Simulation summary

niobium monosulfide (Pnma) by r²SCAN => formation energy -1.11 eV per atom
TiCO3 (P21) by r²SCAN+U+rVV10 => formation energy -2.36 eV per atom
VCr$_{2}$GaN$_{2}$ (Cmcm) by r²SCAN => formation energy -0.73 eV per atom
WSe$_{5}$ (P-3) by r²SCAN+rVV10 => formation energy -0.23 eV per atom